Calculations on the (11-20)-oriented 180° wall in LiNbO3 (R3c) (the Y wall, at -1% biaxial strain across the polar axis) with HSE06 on r2SCAN+rVV10 geometries (remark: not checked against measurements; may be too high, as this method prefers another route) yield an energy barrier for domain-wall motion by one step, per unit area of 43.0 mJ/m².